Computed values

Formula	Symmetry	Functional	Computed minimum vertical band gap [eV]
CaTi2O5	C2	GFN1-xTB (tight binding)	1.188